Calculated properties

| Crystal | Space group | Functional | Depth of the hole polaron level [eV] | Energy gain upon hole self-trapping [eV] |
|---|---|---|---|---|
| SrV<sub>2</sub>O<sub>6</sub> | Pnma | r²SCAN | 1.52 | 0.566 |